DFT results

compound, symmetry, case, theory, result
BaSe₃, "P4̄2₁m, No. 113", -, r²SCAN+rVV10, "density-of-states mass of the electrons 0.85 mₑ; density-of-states mass of the holes 3.26 mₑ; electrons' least distance to the next band, among the states near their edge 0.11 eV; electron mass in the lightest direction 0.48 mₑ; electron mass in the heaviest direction 0.89 mₑ; distance from the electrons' edge to the other spin's 0.00 eV"
Ti₈N₅, "R3̄m, No. 166", V_N×, r2SCAN, change of the net moment by a vacancy 0.00 μB
GaFeBi₂O₆, "P1, No. 1", -, r²SCAN+U, shear modulus 46 GPa; Young's modulus 116 GPa
Sc5Tl4, P63/mcm, -, r2SCAN, energy of the cheapest swap of two unlike atoms 1.30 eV